{"compound": "rhombohedral Cs2HF", "space_group": "R-3m, #166", "method": "PET-MAD-S 1.6 (machine-learned potential)", "shear modulus (Hill average) [GPa]": 8.84, "Young's modulus (Hill average) [GPa]": 22.22, "elastic constant C11 [GPa]": 26.07, "elastic constant C12 [GPa]": 7.89, "elastic constant C13 [GPa]": 11.75, "elastic constant C33 [GPa]": 22.36}
{"compound": "monoclinic Pb6S5Se", "space_group": "C2/m, #12", "method": "GGA-PBEsol", "shear modulus (Hill average) [GPa]": 32.40, "Young's modulus (Hill average) [GPa]": 82.16, "Poisson's ratio (Hill average)": 0.268, "longitudinal speed of sound in a polycrystal [km/s]": 3.603, "transverse speed of sound in a polycrystal [km/s]": 2.029, "elastic Debye temperature [K]": 226.7}
{"compound": "rhombohedral GaInO3", "space_group": "R-3, #148", "method": "GGA-PBEsol", "shear modulus (Hill average) [GPa]": 74.51, "Young's modulus (Hill average) [GPa]": 197.6, "elastic constant C11 [GPa]": 322.7, "elastic constant C12 [GPa]": 159.8, "elastic constant C13 [GPa]": 120.0, "elastic constant C33 [GPa]": 271.5}
{"compound": "GaVC2", "space_group": "P3m1", "method": "PET-OMAD-S (machine-learned potential)", "shear modulus (Hill average) [GPa]": 45.69, "Young's modulus (Hill average) [GPa]": 123.9, "elastic constant C11 [GPa]": 284.8, "elastic constant C12 [GPa]": 190.2, "elastic constant C13 [GPa]": 73.83, "elastic constant C33 [GPa]": 161.4}
{"compound": "orthorhombic Al2Ga2Sb3As", "space_group": "Fmm2, #42", "method": "GGA-PBEsol", "shear modulus (Hill average) [GPa]": 32.15, "Young's modulus (Hill average) [GPa]": 81.15, "highest zone-centre vibration of the computed cell [cm⁻¹]": 339.1, "energy of mixing from GaAlSb2 and GaAlAs2 in the P-4m2 structure [meV/atom]": 13.47}
{"compound": "orthorhombic ordered Sn0.5Si0.5O2", "space_group": "Pmmm, #47", "method": "GGA-PBEsol", "shear modulus (Hill average) [GPa]": 113.4, "Young's modulus (Hill average) [GPa]": 291.9, "Poisson's ratio (Hill average)": 0.287, "longitudinal speed of sound in a polycrystal [km/s]": 8.123, "transverse speed of sound in a polycrystal [km/s]": 4.441, "elastic Debye temperature [K]": 681.1}
{"compound": "In2GaAlO6", "space_group": "R3", "method": "SevenNet-0 (machine-learned potential)", "shear modulus (Hill average) [GPa]": 67.85, "Young's modulus (Hill average) [GPa]": 177.8, "elastic constant C11 [GPa]": 296.9, "elastic constant C12 [GPa]": 140.1, "elastic constant C13 [GPa]": 89.18, "elastic constant C33 [GPa]": 211.3}
{"compound": "trigonal AlBCO", "space_group": "P3m1, #156", "method": "rev-vdW-DF2", "shear modulus (Hill average) [GPa]": 65.17, "Young's modulus (Hill average) [GPa]": 160.0, "elastic constant C11 [GPa]": 477.1, "elastic constant C12 [GPa]": 120.4, "elastic constant C13 [GPa]": 14.64}
{"compound": "tetragonal ordered SnAs0.5P0.5", "space_group": "P4/mmm, #123", "method": "PET-OMAD-S (machine-learned potential)", "shear modulus (Hill average) [GPa]": 36.32, "Young's modulus (Hill average) [GPa]": 93.70, "energy of mixing from SnP and SnAs in the Fm-3m structure [meV/atom]": 11.83, "Poisson's ratio (Hill average)": 0.290, "longitudinal speed of sound in a polycrystal [km/s]": 4.367, "transverse speed of sound in a polycrystal [km/s]": 2.375}
{"compound": "orthorhombic SnCuAg2", "space_group": "Pmm2, #25", "method": "MACE-MPA-0 (machine-learned potential)", "shear modulus (Hill average) [GPa]": 19.82, "Young's modulus (Hill average) [GPa]": 54.55, "Poisson's ratio (Hill average)": 0.376}
{"compound": "monoclinic Ni4PdIrZr2Si8", "space_group": "Pm, #6", "method": "PET-OMat-S (machine-learned potential)", "shear modulus (Hill average) [GPa]": 54.81, "Young's modulus (Hill average) [GPa]": 146.0, "highest zone-centre vibration of the computed cell [cm⁻¹]": 438.3, "energy of mixing from ZrPdNi2Si4 and ZrIrNi2Si4 in the Pm structure [meV/atom]": -3.408, "Poisson's ratio (Hill average)": 0.332, "longitudinal speed of sound in a polycrystal [km/s]": 5.657}
{"compound": "cubic Co8FeSe8", "space_group": "Fm-3m, #225", "method": "PET-OMat-S (machine-learned potential)", "shear modulus (Hill average) [GPa]": 40.44, "Young's modulus (Hill average) [GPa]": 106.3, "elastic constant C11 [GPa]": 156.9, "elastic constant C12 [GPa]": 64.30, "elastic constant C44 [GPa]": 36.94, "highest zone-centre vibration of the computed cell [cm⁻¹]": 316.5}
{"compound": "indium phosphide", "experimental value": "shear modulus = 33 GPa, Young's modulus = 92 GPa (zincblende, single crystal, 300 K, any direction within (111) plane, derived from measured elastic constants, ultrasound velocity), C11 = 102.2 GPa (zinc-blende, single crystal, 298 K, average of three measurements, ultrasound velocity), C12 = 57.6 GPa (single crystal, 298 K), C44 = 46 GPa (cubic ZnS structure), Poisson's ratio = 0.36", "method": "GGA-PBE", "shear modulus (Hill average) [GPa]": 31.43, "Young's modulus (Hill average) [GPa]": 80.21, "elastic constant C11 [GPa]": 87.13, "elastic constant C12 [GPa]": 45.97, "elastic constant C44 [GPa]": 41.75, "Poisson's ratio (Hill average)": 0.276}
{"compound": "orthorhombic ordered Si1.5Ge0.5C", "space_group": "C2221, #20", "method": "PET-OMat-S (machine-learned potential)", "shear modulus (Hill average) [GPa]": 109.4, "Young's modulus (Hill average) [GPa]": 262.4, "Poisson's ratio (Hill average)": 0.199, "Vickers hardness (empirical estimate) [GPa]": 16.52, "longitudinal speed of sound in a polycrystal [km/s]": 8.863, "transverse speed of sound in a polycrystal [km/s]": 5.433}
{"compound": "tetragonal SnCa2PBr3", "space_group": "P4/mmm, #123", "method": "MACE-MPA-0 (machine-learned potential)", "shear modulus (Hill average) [GPa]": 15.56, "Young's modulus (Hill average) [GPa]": 40.24, "elastic constant C11 [GPa]": 69.12, "elastic constant C12 [GPa]": 13.56, "elastic constant C13 [GPa]": 14.24, "elastic constant C33 [GPa]": 69.61}
{"compound": "zinc blende Si0.5Ge0.5", "space_group": "F-43m, #216", "method": "GGA-PBEsol", "shear modulus (Hill average) [GPa]": 57.68, "Young's modulus (Hill average) [GPa]": 140.0, "elastic constant C11 [GPa]": 138.8, "elastic constant C12 [GPa]": 52.71, "elastic constant C44 [GPa]": 70.14, "Poisson's ratio (Hill average)": 0.213}